Calculated properties

Hf2Si [I4/mcm] by SCAN (remark: doubtful: it includes the strain energy of another functional's geometry) => formation energy -0.75 eV/atom; vs measured: formation enthalpy = -190 kJ/mol, or -0.65 eV/atom (298 K)
K4SnTe4 [P-43m] by HSE06+D3(BJ) => computed max. energy gap near EF 1.624 eV, computed highest occupied to lowest unoccupied eigenvalue gap 1.624 eV
Al [I4/mmm], substitutional Fe atom, substituted fraction x = 1/36 by SevenNet-0 (machine-learned potential) => energy of substitution -0.86 eV
WMo4C5 [Amm2], (010) slab, film thickness 21.7 Å by MACE-MPA-0 (machine-learned potential) => surface energy σ 3.34 J m-2
TaGeSi [P3212] by DFT-PBE => volume per atom 15.5 A^3/atom
BN [P-6m2] by rVV10 => unit-cell edge length a 2.516 angstrom, c lattice constant 6.629 angstrom, ρ 2.267 g cm⁻³, mean nearest-neighbour distance 1.453 angstrom, average bond length from B to its 3 closest atoms 1.453 angstrom; vs measured: a = 2.504, c = 6.661 Å (α, hexagonal); BN (cubic, F-43m): density = 3.48 g/cm³ (theoretical full density)
GeSi3O8 [P2/m], neutral O vacancy defect (site 3 of 4), periodic cell with 48 atoms by DFT-PBEsol => mean outward relaxation of the nearest neighbours around the defect -0.031 angstrom, maximum host-atom displacement 0.065 angstrom
ε-InSe [P-6m2], sheet, 1 layer by PBE+D3(BJ) => formation energy -0.41 eV/atom
NbMo3Se8 [Imm2], Bi replacing Mo (site 2 of 2), substituted fraction x = 1/6 by PBE+D3(BJ) => energy of substitution 4.13 eV
rhombohedral Sb [R-3m], neutral monovacancy, periodic cell with 32 atoms by DFT-PBEsol => mean outward relaxation of the nearest neighbours around the defect -0.063 angstrom, maximum host-atom displacement 0.205 angstrom
FePtNi2 [Pmmm] by DFT (LDA) (remark: without LO-TO splitting) => ω_max(Γ) 260 cm^-1
BaYAs [I4/mmm], (100) slab, film thickness 8.9 Å by DFT-PBE => work function 2.13 eV
SiAs, freestanding sheet by DFT-HSE06 => ionization potential (IP) 5.71 eV
Li2TaSbN4 [C2/m] by PET-OMAD-S (machine-learned potential) => formation energy -0.55 eV/atom
ZrSnHf2Si4O16 [Immm], neutral Si vacancy (site 2 of 2), 24-atom cell by r2SCAN+rVV10 => computed max. energy gap near EF 2.707 eV, computed highest occupied to lowest unoccupied eigenvalue gap 0.345 eV
Rh3CuPd2 [P-62m] by revPBE => near-Fermi-level density of states (DOS, window half-width ≈ 0.4 eV) 1.664 states/eV per atom, near-EF spin polarization -8.82 %, maximum local spin moment 0.412 μ_B
inverse Heusler Mn2CoSi, neutral Co vacancy defect, periodic cell with 32 atoms by DFT-PBE (remark: doubtful) => mean outward relaxation of the nearest neighbours around the defect -0.108 angstrom, maximum host-atom displacement 0.184 angstrom
MgSiO3 [C2/m] by PBE+D4 (remark: doubtful: it includes the strain energy of another functional's geometry) => formation energy -2.89 eV/atom; vs measured: MgSiO3 (I): formation enthalpy = -1548.9 kJ/mol (298.15 K, HF solution calorimetry)
Hg2SeTe [P3m1], (11-20) surface, 4.6 Å film by DFT-PBE => surface energy σ 0.06 J m-2
Sn2GeSiO8 [Cmmm], neutral O vacancy defect (next to 1 Si), periodic cell with 24 atoms by DFT-PBE => maximum host-atom displacement 0.225 angstrom
Ga4NAs3 [Cm] by DFT-r2SCAN => unit-cell edge length a 12.59 angstrom, b-axis lattice constant 3.819 angstrom, c lattice constant 6.608 angstrom, cell angle beta (conventional cell) 100.5 °
FeCoPt6Ni4 [I4/mmm] by DFT-PBEsol => total magnetic moment per atom 0.78 Bohr magnetons per atom
MgZnAsCl [P3m1] by PBE+D3(BJ) => unit-cell edge length a 4.144 angstrom, c lattice constant 6.469 angstrom, ρ 3.453 g cm⁻³, mean nearest-neighbour distance 2.465 angstrom, average layer-to-layer distance 6.469 angstrom
CuPt-ordered InGaP2 [R3m], (11-20) slab, film thickness 8.1 Å by DFT-PBE => electron affinity χ 3.90 eV
BiSbSTe2, freestanding sheet by DFT-PBEsol => computed max. energy gap near EF 0.758 eV, computed highest occupied to lowest unoccupied eigenvalue gap 0.758 eV
rammelsbergite (NiAs2), (100) slab, film thickness 9.3 Å by DFT-r2SCAN => computed band gap 0.00 eV; vs measured: bulk NiAs2 (β, rammelsbergite, marcasite type, Pnnm): band gap = 0.05 eV (ceramic, thermal gap, approximate, from data at 400-500 K, resistivity vs temperature)
D023 ZrAl3, (100) slab, film thickness 10.0 Å by BLYP (remark: doubtful: it includes the strain energy of another functional's geometry) => surface energy σ 1.20 J m-2
B2 ScRh, (110) slab, film thickness 11.3 Å by SCAN (remark: doubtful: it includes the strain energy of another functional's geometry) => surface energy σ 1.79 J m-2
open-framework Si (Si24) [Cmcm], (001) surface, 6.4 Å film, hydrogen-capped by PBE+D2 => ionization potential (IP) 4.47 eV
In3GaO6 [R3] by DFT-PBEsol => volume per atom 11.9 A^3/atom
MgGeN2 [P3m1], (11-20) slab, film thickness 6.4 Å by DFT-r2SCAN => surface energy σ 1.26 J m-2
willemite-II Si3N4 [I-43d], neutral Si vacancy, 28-atom cell by r2SCAN+D3(BJ) => M_tot per cell 4 μ_B, maximum local spin moment 0.519 μ_B